Computed values

According to GGA-PBE, Cd1 Mg4 S1 Te4 (No. 44) has a formation energy of -0.85 eV per atom.
According to MACE-MPA-0 (machine-learned potential), Co1 Mn1 O6 Y2 (No. 187) has a bulk modulus of 145 GPa.
According to r²SCAN, C5 Ge1 Si6 (No. 157) has a calculated band gap of 1.86 eV.
According to GGA-PBEsol, Ge1 Ni2 Si1 (No. 31) (+2% (010) biaxial strain) has a lattice constant a of 3.424 Å, a lattice constant b of 5.167 Å, a lattice constant c of 5.762 Å, a density of 7.106 g/cm³, a mean distance to the nearest neighbour of 2.303 Å and a shortest distance from Ni to its first shell of neighbours of 2.267 Å.
At the GGA-PBE level, Bi1 N1 O4 (No. 141) shows a volume of 12.5 Å³ per atom.
According to SevenNet-l3i5 (machine-learned potential), zinc-blende GaP (No. 216) has an energy relative to the wurtzite structure of -4.93 meV/atom.
According to PET-OMat-S (machine-learned potential), Hf1 O4 Ti1 (No. 7) (-0.8% (001) biaxial strain) has an energy relative to the unstrained cell of 1.452 meV/atom and a mean in-plane stress, positive in tension of -2.642 GPa.
According to GFN1-xTB (tight binding), Mo1 S4 W1 (No. 187) (+1.5% (0001) biaxial strain) (remark: doubtful: it relaxed to a cell whose proportions differ from the given one's by over 8%) has an electron effective mass of 0.80 electron masses.